DFT results

Task: estimate the HSE06 on r2SCAN geometries result for an In atom (bonded to 6 O; 3.73 Å from the defect) at an O vacancy holding one H (charge -1; as H on metal; the missing O was bonded to 1 In and 2 Ga; nearest metals Ga at 1.9 Å, Ga at 2.0 Å, In at 2.2 Å, In at 3.1 Å and Ga at 3.2 Å) in amorphous In-Ga oxide (In:Ga = 1:1) (remark: such values missed their lab check, which had only other elements; a learned potential made the glass; it may ionize in a larger cell; metals trap two of the electrons, and in HSE06 such forms are almost never as stable as charge +1).
Answer: ¹¹⁵In quadrupolar coupling constant C_Q -169 MHz

Task: estimate the HSE06 on r2SCAN+rVV10 geometries result for polar o-ZrO₂ with 3.12% of the cations replaced by Ce (stress-free, one quasi-random Zr31CeO64 cell, uniform polarization reversal through the tetragonal structure) (remark: not checked against measurements).
Answer: ferroelectric switching barrier 35.9 meV per formula unit

Q: What does DFT-PBEsol give for Zn on Ti's site in rock-salt TiC in Fm-3m (remark: not checked against measurements)?
A: The change in defect formation energy at -1.5% volumetric strain under hydrostatic deformation is 41 meV, the change in defect formation energy at +1.5% volumetric strain under hydrostatic deformation is -44 meV, the formation energy relative to the unstrained crystal at -2% biaxial strain in the (001) plane is 18 meV, the formation energy relative to the unstrained crystal at +2% biaxial strain in the (001) plane is -142 meV, the strain-induced shift in formation energy, uniaxial stress along [100], ε = -1% is 8 meV and the strain-induced shift in formation energy, uniaxial stress along [100], ε = +1% is -28 meV.

Task: estimate the RPBE//rev-vdW-DF2 result for the reaction SiH4* → SiH3* + H* on Rh(111) precovered with 7.0 Cl per nm² (1.01 nm² cell) (remark: an adsorbed state may be short-lived).
Answer: ETS − E(separately adsorbed products) 0.04 eV

Task: estimate the DFT-PBEsol result for WBe12 in I4/mmm (r2SCAN structure).
Answer: ballistic conductance per unit area across the (001) plane 0.413 ×10¹⁵ S/m², ballistic conductance per unit area across the (100) plane 0.281 ×10¹⁵ S/m², ballistic conductance per unit area across the (110) plane 0.293 ×10¹⁵ S/m², ballistic conductance per unit area across the (101) plane 0.383 ×10¹⁵ S/m² and ballistic conductance per unit area across the (111) plane 0.366 ×10¹⁵ S/m²

Q: What does B2GP-PLYP-D3(BJ)//ωB97X-D3(BJ) give for dissociative electron attachment to gas-phase InCl₃(NH₃) yielding InCl₂(NH₃)⁻ + Cl (remark: not checked against measurements)?
A: The thermodynamic threshold energy at 0 K is 1.22 eV.

Task: estimate the rev-vdW-DF2 result for adsorbed CN on Ni–Si-terminated NiSi(010) (lattice constants ordered b < a < c).
Answer: nearest surface Ni distance from adsorbate C 1.82 angstrom, nearest surface Si distance from adsorbate N 1.83 angstrom and intramolecular C–N bond length of the adsorbed species 1.21 angstrom

Q: What does transition-state theory with Eckart tunneling on ωB97M-V//ωB97X-D3(BJ) give for the gas-phase abstraction Ru(C2H5)Cp(CO)2 + OH → Ru(C2H4)Cp(CO)2 + H2O (remark: not checked against measurements; overstated, as the saddle lies below the reactants)?
A: The log10 k at 100 °C (high-pressure limit, k in cm³ molecule⁻¹ s⁻¹) is -12.9, the log10 k at 200 °C (high-pressure limit, k in cm³ molecule⁻¹ s⁻¹) is -12.9, the log10 k at 300 °C (high-pressure limit, k in cm³ molecule⁻¹ s⁻¹) is -12.9 and the log10 k at 400 °C (high-pressure limit, k in cm³ molecule⁻¹ s⁻¹) is -12.9.

Task: estimate the r2SCAN+rVV10 result for TaCl₅ adsorbate on monoclinic HfO₂(001) bearing 7.6 bridging F per nm² from fluorination (coverage 0.95 per nm², intact) (remark: one of several forms of this termination; the surface is metastable, as it has a lower form).
Answer: minimum Cl-Hf distance between adsorbate Cl and surface Hf 2.55 angstrom, minimum Ta-O distance between adsorbate Ta and surface O 1.94 angstrom and largest Ta-Cl bond length change upon adsorption 0.348 angstrom

Task: estimate the DFT-HSE06 result for P_O in corundum (aluminium oxide) (charge 0, spin 1/2, about C2 symmetry, nucleus: Al with 6 O at 1.86 to 1.97 Å, 4.71 Å from the atom with the most spin, mean of 2 alike) (remark: the isotropic part lacks core polarization).
Answer: aluminum-27 A-tensor principal value closest to zero 9.62 MHz, principal ²⁷Al hyperfine coupling of second-largest magnitude 9.65 MHz and largest-magnitude principal value of the ²⁷Al hyperfine tensor 13.5 MHz

Task: estimate the CCSD(T)//ωB97X-D3(BJ) result for the AlH(CH₂)(CH₃) + NH₃ abstraction channel of the gas-phase AlH(CH₃)₂ + NH₂ reaction.
Answer: ΔH_rxn at 298 K -38.9 kJ/mol

Q: What does DFT-HSE06 give for an O vacancy with added H and F near the interface of amorphous Al₂O₃ on amorphous InGaZn₄O₇ (0.2 Å into the amorphous Al2O3 from interface 1) (remark: one site in one model; one charge is only metastable; this method missed its lab check)?
A: The (+2/+1) charge transition level above the VBM of amorphous InGaZn₄O₇ is 4.74 eV and the (+2/0) charge transition level above the VBM of amorphous InGaZn₄O₇ is 2.83 eV.